First-principles data

Crystal, Space group, Method, Formation enthalpy [eV atom⁻¹]
Mn2FeGa3 intermetallic, C2/m, r²SCAN, -0.2